Computed values

Q: What does DD-PBE0 on r2SCAN geometries give for an extra Ag atom in borosilicate glass with four B to 15 Si (charge +1, Fermi level at mid-gap, mean over cells' lowest sites) (remark: not checked against measurements; the glass is a bond-switching model)?
A: The solution energy (against a free Ag atom) is -1.44 eV.

Task: estimate the r2SCAN on HSE06 geometries result for a Hg-on-Si substitution (HgSi) in 4H-SiC (4H polytype, charge +1, spin 3/2, on the hexagonal site of Si, about C3v symmetry, nucleus: Si with 4 C at 1.86 to 1.88 Å, 1.86 Å from the atom with the most spin, mean of 3 alike, the lower in isotropic coupling's size of 2 such).
Answer: net spin on the atom (in its Voronoi cell) 0.007 electrons

Q: What does ωB97M-V//ωB97X-D3(BJ) give for the reactant complex of the gas-phase protolysis Rh(hfac)(CO)2 + HN(CH3)2 → Rh(N(CH3)2)(CO)2 + Hhfac (singlet; Hhfac: hexafluoroacetylacetone (enol), hfac: hexafluoroacetylacetonate) (remark: not checked against measurements)?
A: The enthalpy at 298 K relative to the separated reactants is -43.5 kJ/mol.

Q: What does ωB97M-V//ωB97X-D3(BJ) give for gaseous Fe(CO)3(N2) (name: tricarbonyl(dinitrogen)iron) (remark: not checked against measurements; unsure, as CCSD(T) disagrees)?
A: The adiabatic electron affinity is 1.47 eV.

Task: estimate the HSE06 result for F on O's site next to interstitial H in ZrSiO4 (I41/amd) (charge -1, spin 1/2, about C1 symmetry, nucleus: Si with 1 H at 1.46 Å, 3 O at 1.65 to 1.68 Å and 1 F at 1.96 Å, 3.63 Å from the atom with the most spin).
Answer: net spin on the atom (in its Voronoi cell) 0.010 electrons, net s spin on the atom (in its PAW sphere) 0.007 electrons and net p spin on the atom (in its PAW sphere) 0.005 electrons

Task: estimate the optB88-vdW//rev-vdW-DF2 result for the reaction Ru(acac)2(CO)2* → Ru(CH3C(O)CC(CH3)O)(acac)(CO)2* + H* on Al-terminated RuAl(100) precovered with 1.9 acac per nm² (1.61 nm² cell, acac: acetylacetonate) (remark: the same calculation in rev-vdW-DF2 missed its lab check on clean surfaces' barriers; an adsorbed state may be short-lived).
Answer: activation barrier from the adsorbed reactant 0.72 eV

Task: estimate the r2SCAN+rVV10 result for 1L H-MoTe2 on polar 1L CuGaP2Se6 (√3×√3 on 1×1 cells, rotated by 30°, the polar layer strained to fit, the polar layer's dipole towards H-MoTe2, which lies on its side with the Cu) (remark: not checked against measurements; the polarity is only the starting one, as the polar layer doesn't keep both).
Answer: valence band maximum relative to the vacuum above (at Γ in the supercell's folded zone) -5.083 eV, share of the valence band maximum on layer 1 from the bottom 0.00 %, share of the valence band maximum on layer 2 from the bottom 100 %, conduction band minimum relative to the vacuum above (at K in the supercell's folded zone) -4.200 eV, share of the conduction band minimum on layer 1 from the bottom 96 % and share of the conduction band minimum on layer 2 from the bottom 4 %

Q: What does LC-ωPBE-D3(BJ)/SMD//B3LYP-D4 give for wet-chemical oxidation of the Ge-Ge bond in the germanium model cluster Ge(OH)3-GeH3 by aqueous peracetic acid containing HF (stepwise oxidation by 1 molar preassociated etchant with 3 added explicit waters) (remark: this method missed its lab check; ωB97M-V's barriers for Ge and SiGe are far above those from measured etch rates)?
A: The Gibbs energy barrier at 25 °C (largest rise from the reactants or any minimum reached first) is 123.3 kJ/mol and the log10 of the Eyring rate per bond in s⁻¹ (25 °C, 1 mol/L of preassociated etchant) is -8.8.

Task: estimate the harmonic transition-state theory on optB88-vdW//rev-vdW-DF2 result for the reaction SiIN(CH3)2* → N(CH3)2* + SiI* on Si/Ti-terminated C54-TiSi2(131) (axes a < b < c) (remark: the same calculation in rev-vdW-DF2 missed its lab check on barriers; the barrier may be far too high, as the path may not begin at the reactant's lowest pose).
Answer: log10 of the backward rate constant in s⁻¹ (300 °C, per site at unit coverages) -1.1

Task: estimate the result of a mean-field microkinetic model on optB88-vdW//rev-vdW-DF2 (worse than guessing on published processes) for thermal Ni ALD on Ni(111) (Ni(acac)2 + HCOOH) (doses: 10 Pa for 2 s then 100 Pa for 10 s, with 5 s purges, acac: acetylacetonate) (remark: this model missed its lab check; the model has no sink for the precursor's carbon, so any that stays limits growth; no growth of Ni, with solid C favoured; that may be false, as this functional puts deposition too far uphill).
Answer: net Ni growth per cycle (100 °C) 0.00 atoms/nm² and net Ni growth per cycle (200 °C) 0.019 atoms/nm²

Task: estimate the PBEsol (partly with r2SCAN force constants) + T-matrix and Boltzmann transport result for a Cr-on-Ga substitution (CrGa) in zinc-blende GaP (charge state -1, 4 unpaired electrons, free-carrier scattering neglected, defect concentration 1 × 10²⁰ cm⁻³) (remark: the same calculation in r2SCAN missed its lab check on dopants that give free carriers; the defect's scattering is probably a little low; leaves out scattering by the defect's spin or reorientation; rough, as its electronic state depends on the k-points; sensitive to a small gap between the defect's levels).
Answer: mean phonon-defect scattering rate (0.5 THz) 3.6 ns⁻¹, mean phonon-defect scattering rate (1 THz) 470 ns⁻¹, mean phonon-defect scattering rate (1.5 THz) 110 ns⁻¹, mean phonon-defect scattering rate (2 THz) 100 ns⁻¹ and mean phonon-defect scattering rate (3 THz) 66 ns⁻¹

Q: What does PBEsol + defect scattering theory give for C at a vacancy of Ni near Ni on Si's site in NiSi2 (Fm-3m) (remark: not checked against measurements; the real crystal may never be dilute in its defects; may depend on the cell's size)?
A: The residual resistivity in the dilute limit is 39.2 μΩ cm per at.%.

Q: What does r2SCAN with semicore states give for an In atom (bonded to 4 O at 2.00 to 2.09 Å) in amorphous mixed oxide of indium, gallium and zinc in the atomic proportions 1:4:1 (defect-free, melt-quenched sample 6) (remark: such values missed their lab check, which had only other elements; a learned potential made the glass)?
A: The quadrupole coupling C_Q of ¹¹⁵In is 206 MHz.

Q: What does r2SCAN+rVV10 give for a 3-atom Pd cluster on hydroxylated monoclinic HfO2(-111), with 2.3 terminal OH and 2.3 bridging OH per nm² (unreacted adsorbed state) (remark: this method missed its lab check)?
A: The energy of the heaped or upright form less the flat-lying form is 0.20 eV.

Q: What does B3LYP-D4/C-PCM give for the reaction intermediate of Ge–Si bond hydrolysis by water in Ge(SiH3)(OH)2-SiH3, a molecular cluster representing SiGe, in aqueous solution (2 further explicit waters, in pure water, direct path with no adduct; at this point: with the bond broken and a new group on the center)?
A: The Ge-Si distance (bond to the leaving group) is 4.118 Å.

Q: What does LAK on r2SCAN geometries give for an O atom (bonded to 1 In and 2 Ga; 3.29 Å from the defect) at an O vacancy holding one H (charge +1; as H on metal; the missing O was bonded to 3 In and 1 Ga; nearest metals In at 2.0 Å, In at 2.4 Å, Ga at 2.5 Å, In at 2.6 Å and In at 2.8 Å) in amorphous In-Ga oxide (In:Ga = 3:1) (remark: such values missed their lab check; a learned potential made the glass; includes a lasting rearrangement of the glass)?
A: The quadrupole coupling C_Q of ¹⁷O is 5.43 MHz.